Calculated properties

We ran DFT-r2SCAN on NaVO₂F₂ (space group P2₁, #4) and found that its max. EO coefficient rij is 63.8 pm/V, its (n³r)_max is 577 pm/V and its maximum n³r/ε with ε along the applied field is 29.1 pm/V.

We ran DFT-r2SCAN on ZnS (space group P6₃mc, #186) and found that its main Raman peak position is 273 cm⁻¹, its percentage share of the strongest Raman line in the spectrum's area is 40, its scattering efficiency of the strongest Raman line is 15 ×10⁻⁹ per cm per sr, its differential Raman cross section per unit volume summed over all lines is 36 ×10⁻⁹ per cm per sr and its ⟨ε∞⟩ is 5.43. When ZnS (phase not stated) is measured, the electronic permittivity is 5.13.